Calculated properties

r2SCAN, for one domain at 0 K run on CH2N2 [Fdd2] finished: unsigned longitudinal piezoelectric modulus d in the c direction = 1.3 pC/N
r2SCAN+rVV10, for one domain at 0 K run on zinc-blende CuCl [F-43m] finished: unsigned longitudinal piezoelectric modulus d in the c direction = 0.0 pC/N